Simulation summary

r2SCAN with HSE06 band edges predicts that Sm on Ca's site in CaInF5 [C2/c] has an unpaired electron count excluding 4f shells at charge +1 of 0.00, an unpaired electron count excluding 4f shells at charge 0 of 1 and an unpaired electron count excluding 4f shells at charge -1 of 0.00. r2SCAN with HSE06 band edges gives a H interstitial (Hᵢ) in ordered Hf₀.₅Zr₀.₅O₂ [P1̄] (in the growth that favours it most) a ΔEf(q = +1) with the Fermi energy at the VBM of -1.85 eV and a ΔEf(q = -1) with the Fermi energy at the VBM of 5.93 eV. r2SCAN with HSE06 band edges gives a Sb antisite on the Al site (Sb_{Al}) in ordered AlSb₀.₁₂₅As₀.₈₇₅ [F4̄3m] (site 16e at 0.62 0.62 0.62) (remark: further charges may be stable) a full width at half maximum of the emission band at 300 K for hole capture at charge 0 of 0.27 eV. r2SCAN meta-GGA gives the (01-1) surface of Ag3Cu3P2S8 [P1] (ending in Ag over S and, on the other side, ending in AgS over AgS and Cu) an average surface energy of the two slab faces of 0.19 J/m2 and an average isotropic surface stress (positive = tensile) of -0.1 N/m. r2SCAN meta-GGA gives the (110) intermetallic Ca₅Au₃ surface [I4/mcm] (top layer a half layer of Au, then 2 Ca and, on the other side, top layer a half layer of Au, then Ca₄Au₂) an average surface energy of the two slab faces of 0.77 J/m2 and an average isotropic surface stress (positive = tensile) of 0.3 N/m. r2SCAN meta-GGA predicts that a neutral missing Ni atom (V_{Ni}) in nickel platinum silicide (Ni₃PtSi₄) [P2₁/m] (site 2e at 0.51 0.25 0.9, Ni-rich) has a defect formation enthalpy ΔHf of 1.65 eV. r2SCAN meta-GGA gives a self-localized hole in Nd(SO₄)(OH) [P2₁/c] an E_trap of 1.08 eV, an energy level above the valence band maximum of 3.02 eV and a strain energy of the distorted lattice of 1.94 eV. r2SCAN+rVV10 gives monoclinic GeAs [C2/m] a volume per atom of 23.6 A^3/atom. r2SCAN+rVV10 gives InGeSe [R3̄m] a volume per atom of 27.3 A^3/atom. r2SCAN meta-GGA predicts that lanthanum zinc oxide (La₂ZnO₄) [C2/m] has a shortest Zn–O distance of 1.83 Å and a shortest La–O distance of 2.36 Å. r2SCAN+rVV10 with HSE06 band edges gives a N-for-Se substitution (N_{Se}) in ordered CuIn₀.₅Ga₀.₅TeSe [C2] a (0/-) CTL above the VBM of 0.03 eV and a (0/-) CTL below the CBM of 0.94 eV. r2SCAN+rVV10 with HSE06 band edges gives a Pr-for-Tm substitution (Pr_{Tm}) in cesium thulium zinc telluride (CsTmZnTe₃) [Cmcm] (in the growth that favours it most) a ΔEf(q = 0) with the Fermi energy at the VBM of 0.02 eV. r2SCAN with HSE06 band edges gives As on Si's site in chalcopyrite BeSiAs2 [I-42d] a ZPL (h⁺ capture at q = 0) of 1.06 eV, a lattice relaxation energy for hole capture by the 0 charge state of 0.13 eV, an average vibrational quantum for hole capture by a center of charge 0 of 36 meV, a lower-bound Huang-Rhys factor for capture of a hole by the defect with charge 0 of 3.6, a ΔEb (classical, nonradiative hole capture, q = 0) of 1.65 eV and an emission maximum assuming radiative hole capture by a center of charge 0 of 0.93 eV. r2SCAN with HSE06 band edges gives a missing Hf atom (V_{Hf}) in hafnium nitride (Hf₃N₄) [C2/m] (site 2a at 0 0 0, in the growth that favours it most) a ΔEf(q = +2) with the Fermi energy at the VBM of 6.22 eV, a ΔEf(q = +1) with the Fermi energy at the VBM of 6.39 eV and a ΔEf(q = -4) with the Fermi energy at the VBM of 11.18 eV. r2SCAN+U predicts that paired Fe-on-Y and Y-on-Fe antisites in perovskite YFeO₃ (charge: 0) has a total energy change on exchanging the positions of two nearby atoms of 2.59 eV. r2SCAN+rVV10 with HSE06 band edges predicts that a Se self-interstitial (Seᵢ) in ordered Cd₀.₇₅Zn₀.₂₅Se [P4̄3m] has a ZPL energy for electron capture by the +1 charge state of 1.34 eV, a relaxation energy E_rel (electron capture, initial charge +1) of 0.24 eV, a mean phonon energy ħω for electron capture at q = +1 of 22 meV, a Huang–Rhys factor (lower bound) for electron capture in the +1 charge state of 11.0, a classical energy barrier to non-radiative electron capture by the defect in charge state +1 of 1.26 eV and a PL band maximum ħω_max for radiative capture of a CBM electron in charge state +1 of 1.10 eV. r2SCAN meta-GGA gives the (101̄0) 2H-AgGaO₂ surface (top layer AgO₂, then 2 Ga) a surface formation energy of 0.86 J/m2. r2SCAN with HSE06 band edges gives a Co-for-Mg substitution (Co_{Mg}) in magnesium tin oxide (MgSn₂O₃) [Pnma] (in the growth that favours it most) a ΔEf(q = +1) with the Fermi energy at the VBM of 0.99 eV, a ΔEf(q = 0) with the Fermi energy at the VBM of 0.57 eV, a ΔEf(q = -1) with the Fermi energy at the VBM of 2.06 eV, a ΔEf(q = -2) with the Fermi energy at the VBM of 3.89 eV and a ΔEf(q = -3) with the Fermi energy at the VBM of 6.18 eV. r2SCAN meta-GGA gives the (101̄1) intermetallic ThAu₂ surface [P6/mmm] (top layer Au, then Th) a direction-averaged surface stress (tensile positive) of 1.0 N/m. HSE06 hybrid DFT gives a defect pair of an O-for-N substitution and a N self-interstitial (O_{N}–Nᵢ) in 2H-AlN (remark: O_N–N_i(+3) is lower with its parts further apart; the host may rearrange around O_N–N_i(+3)) a pair binding energy (O_{N}⁺ + Nᵢ²⁺ → (O_{N}–Nᵢ)³⁺, > 0 is attractive) of -1.58 eV. r2SCAN+rVV10 predicts that the (130) facet of zirconium sulfide (ZrS₃) [Cmcm] (top layer S, then S (out of ZrS), Zr (out of ZrS), S and S) has a surface formation energy of 0.41 J/m2. r2SCAN+rVV10 with HSE06 band edges predicts that O vacancy in beta-V2O5 [P21/m] (site 2e at 0.68 0.25 0.0) (remark: further charges may be stable) has a full width at half maximum of the emission band at 300 K for hole capture at charge +1 of 0.59 eV. r2SCAN with HSE06 band edges predicts that As vacancy in CdGa4As4S [R3m] (site 3a at 0 0 0.05) (remark: further charges may be stable) has a ZPL (h⁺ capture at q = 0) of 0.72 eV and a lattice relaxation energy for hole capture by the 0 charge state of 0.63 eV. r2SCAN meta-GGA gives a statistically disordered mixed crystal of Nb₀.₇₅Mo₀.₂₅ [Im3̄m] a mean separation between nearest-neighbor niobium atoms of 2.84 Å, a mean nearest-neighbour Nb–Mo distance of 2.80 Å and a mean separation between nearest-neighbor molybdenum atoms of 2.78 Å.